Simulation summary

orthorhombic K$_{4}$Ag(CN$_{2}$)$_{2}$Br [Immm]; r2SCAN+rVV10; average volume per atom 18.4 Å3/atom
NaBiSe2 [P41212], (101) surface; DFT-r2SCAN; E$_{vac}$ − E$_{VBM}$ 4.97 eV
TaIr7 [P-6m2]; DFT-r2SCAN; shear modulus 200 GPa; Young's modulus 505 GPa
Heusler Ru$_{2}$TiGa [Fm$\bar{3}$m]; DFT-r2SCAN; crystallographic density D$_{x}$ 9.54 g/cc; energy relative to competing phases -15 meV atom⁻¹; atomisation energy per atom 5.71 eV per atom; total density of states (TDOS) at E$_{F}$ 0.79 per eV per atom
orthorhombic LiMgMnIn$_{12}$Ga$_{2}$As$_{16}$ [Fmm2], (111)-oriented surface; DFT-r2SCAN (remark: on the MgIn2GaAs4 side of (111), O next to Mg, H to As); r2SCAN H$_{2}$O* dissociation barrier 1.08 eV; transition-state energy E$_{TS}$ for dissociative adsorption of H$_{2}$O (r²SCAN) -0.06 eV; r2SCAN energy of H$_{2}$O fragments coadsorbed on neighboring sites -0.11 eV
Ru3B2 [P63/mmc]; DFT-r2SCAN; shear modulus 163 GPa; Young's modulus 419 GPa
Bi3SbTe6 [P21/m]; r2SCAN+rVV10; formation energy -0.19 eV per atom
Cu2HgSnTeSe3 [Cm], (110) surface; r2SCAN+rVV10; specific surface energy 0.48 J m⁻²
tetragonal W$_{4}$ReB$_{2}$P [I4/mcm]; DFT-r2SCAN; magnetic moment per atom 0.00 μB per atom
NdB3C3 [Pm-3n]; DFT-HSE06 (remark: 4f levels left out); calculated minimum direct energy gap 2.26 eV; calculated band-gap energy (incl. SOC) 0.95 eV
tetragonal Sr$_{2}$NiBON [P4/nmm]; r2SCAN+rVV10; magnetic moment per atom 0.00 μB per atom
tetragonal YCr$_{4}$Ga$_{8}$ [I4/mmm]; DFT-r2SCAN; magnetic moment per atom 0.00 μB per atom